First-principles data

* Al6Fe (space group Cmcm), As_Al (site 3 of 3), 1 in every 24 substituted: r2SCAN+rVV10 ΔE_sub 1.1 eV
* CuPtLa2Mg4 (010) surface (space group Amm2), 8.7 Å thick layer: mBEEF workfunction 3.3 eV
* ScMo2Al4 (space group I4/mmm): LDA average DOS within approximately ±0.2 eV of the Fermi level 0.516 states/eV per atom
* SrInBi2 (space group P4/mmm), neutral In vacancy, 32-atom cell: r²SCAN average DOS within approximately ±0.4 eV of the Fermi level 0.455 states/eV per atom
* Nb2Ta9 (001) surface (space group C2/m), 10.9 Å thick layer: HSE12 calculated bandgap 0.0 eV
* HfBaN2 (space group P4/nmm), Ta_Hf, 1 in every 8 substituted: LDA (remark: doubtful: it includes the strain energy of another functional's geometry) ΔE_sub 1.3 eV
* Cu4BaP2 (space group R-3m), Pb_Cu (6-fold site), 1 in every 16 substituted: HSE03 average DOS within approximately ±0.4 eV of the Fermi level 0.152 states/eV per atom
* PtBa6S5 (010) surface (space group C2/m), 20.1 Å thick layer: r2SCAN+rVV10 conduction band minimum below the vacuum level 2.0 eV